First-principles data

* hexagonal vanadium diboride, temperature: 1600: PET-MAD corrected by r2SCAN, by classical dynamics linear thermal expansivity α averaged over 300–1600 K in molecular dynamics with a DFT-corrected ML force field 10.0 10⁻⁶/K